| crystal | symmetry | case | theory | remark | result |
|---|---|---|---|---|---|
| low quartz (SiO2) | - | interstitial Cu atom adjacent to a C dopant on a Si site, charge +1, C2 symmetry, local vibrational mode: the 2nd highest of 4, in a phonon gap | DFT-r2SCAN | its lab check passed, but had no case like this; the structure may be metastable in r2SCAN | mode frequency (harmonic) 977 cm-1; harmonic LVM frequency (defect carbon as ¹³C instead of ¹²C) 962 cm-1 |
| beta-Ga2O3 | C2/m | P on Ga's site, charge +2, at a 4-fold site of Ga, Cs symmetry, local vibrational mode: the 2nd highest of 4 | DFT-r2SCAN | its lab check passed, but had no case like this | mode frequency (harmonic) 966 cm-1 |
| β-Si3N4(0001) with 6.0 NH2 and 6.0 NH per nm² | - | band of the antisymmetric Si-N stretch of N bonded to two C and Si (one mode per cell) at the reacting site after the step N-H* + SiMe2(NMe2)2 → N-SiMe(NMe2)2* + CH4, 1.5 nm² cell | r2SCAN+rVV10 | such values missed their lab check in r2SCAN+rVV10; the product may have lower forms | harmonic normal-mode frequency 672 cm-1; harmonic vibrational frequency upon H-to-D isotopic substitution 571 cm-1 |
| wurtzite GaN | - | interstitial H atom adjacent to a Sc dopant on a Ga site, charge +1, Cs symmetry, local vibrational mode: the 5th highest of 5, mostly of atoms other than the defect's H, in a phonon gap | DFT-r2SCAN | its lab check passed, but had no case like this | mode frequency (harmonic) 479 cm-1; harmonic LVM frequency for ¹⁵N instead of ¹⁴N at one nitrogen located 1.02 Å from the defect hydrogen 467 cm-1 |
| gaseous CHI2⁻ | - | singlet, anion of: diiodomethyl radical | ωB97X-D3(BJ) | - | harmonic frequency ω_1 (of 6 modes, lowest first) 107 cm-1; harmonic frequency ω_2 (of 6 modes, lowest first) 420 cm-1; harmonic frequency ω_3 (of 6 modes, lowest first) 459 cm-1; harmonic frequency ω_4 (of 6 modes, lowest first) 918 cm-1; harmonic frequency ω_5 (of 6 modes, lowest first) 1118 cm-1; harmonic frequency ω_6 (of 6 modes, lowest first) 3001 cm-1 |
| zinc-blende GaAs | - | interstitial H atom adjacent to a Be dopant on a Ga site, charge 0, C3v symmetry, local vibrational mode: the 3rd highest of 4, a bend or wag of H across its bonds to As and Be, 2-fold degenerate | DFT-r2SCAN | less sure, as it changed much in a smaller cell | mode frequency (harmonic) 377 cm-1 |
| 4H-SiC | - | interstitial O atom adjacent to an interstitial H atom, 4H polytype, charge -1, Cs symmetry, local vibrational mode: the highest of 4, mainly a stretch of Si-H | DFT-r2SCAN | the structure may be metastable in r2SCAN | mode frequency (harmonic) 2139 cm-1; harmonic wavenumber with deuterium substituted for the hydrogen atom of the defect 1532 cm-1 |
| monoclinic HfO2 | P2_1/c | N dopant on an O site adjacent to a Ca dopant on a Hf site, charge +2, at a 3-fold site of O, C1 symmetry, local vibrational mode: the 2nd highest of 2, an asymmetric O-N-O stretch | DFT-r2SCAN | its lab check passed, but had no case like this | mode frequency (harmonic) 889 cm-1; ν̃_harm (¹⁴N → ¹⁵N at the defect's N) 874 cm-1; ω_harm (¹⁶O→¹⁸O, one O at 1.38 Å from defect N) 876 cm-1 |
| bare Si(100), with buckled dimers (p(2×2)) | - | band of the symmetric C-H stretch of CH3 bonded to N (the lower in wavenumber of 2 such; 3 modes per cell) at the reacting site after the step Hf(NEtMe)4 → Hf(NEtMe)3* + NEtMe*, 1.2 nm² cell | DFT-PBEsol | the product may have lower forms | intensity-weighted centroid of the harmonic frequencies 2864 cm-1 |
| bixbyite In2O3 | Ia-3 | interstitial H atom adjacent to a Zn dopant on an In site, charge 0, C1 symmetry, local vibrational mode: the 2nd highest of 3, a bend or wag of H across its bond to O | RPBE at r2SCAN's lattice | - | mode frequency (harmonic) 1121 cm-1 |
| gaseous SeF2⁺ | - | doublet, cation of: selenium difluoride | ωB97X-D3(BJ) | - | harmonic frequency ω_1 (of 3 modes, lowest first) 306 cm-1; harmonic frequency ω_2 (of 3 modes, lowest first) 831 cm-1; harmonic frequency ω_3 (of 3 modes, lowest first) 848 cm-1 |
| monoclinic ZrO2 | P21/c | C on O's site next to interstitial H, charge +3, at a 3-fold site of O, C1 symmetry, local vibrational mode: the 2nd highest of 5, a bend or wag of H across its bond to C | DFT-r2SCAN | - | mode frequency (harmonic) 1432 cm-1; harmonic wavenumber with deuterium substituted for the hydrogen atom of the defect 1061 cm-1; harmonic LVM frequency (defect carbon as ¹³C instead of ¹²C) 1430 cm-1; ω_harm (¹⁶O→¹⁸O, one O at 1.44 Å from defect C) 1430 cm-1 |
| gaseous BHF | - | name: fluorohydridoboron | ωB97X-D3(BJ) | - | harmonic frequency ω_1 (of 3 modes, lowest first) 1003 cm-1; harmonic frequency ω_2 (of 3 modes, lowest first) 1334 cm-1; harmonic frequency ω_3 (of 3 modes, lowest first) 2539 cm-1 |
| clean α-Al2O3(0001) surface | - | band of the torsion of CH3 bonded to Si (2 modes per cell) at the reacting site after the step SiMe3(NMe2) → SiMe3* + NMe2*, supercell cross-section 1.4 nm² | rev-vdW-DF2 | such values missed their lab check in r2SCAN+rVV10; the product may have lower forms | intensity-weighted centroid of the harmonic frequencies 299 cm-1 |
| gaseous Re(OH)⁺ | - | sextet, cation of: hydroxorhenium | ωB97X-D3(BJ) | - | harmonic frequency ω_1 (of 3 modes, lowest first) 693 cm-1; harmonic frequency ω_2 (of 3 modes, lowest first) 794 cm-1; harmonic frequency ω_3 (of 3 modes, lowest first) 3788 cm-1 |
| TiN(111), with a full layer of NH in the places of the next N | - | band of the bend of NH bonded to three Ti (mixed with the skeletal bend at NH bonded to three Ti; the 3rd highest in wavenumber of 3 such; 17 modes per cell), 0.9 nm² cell | DFT-PBEsol | such values missed their lab check in r2SCAN+rVV10; an idealized termination | intensity-weighted centroid of the harmonic frequencies 478 cm-1 |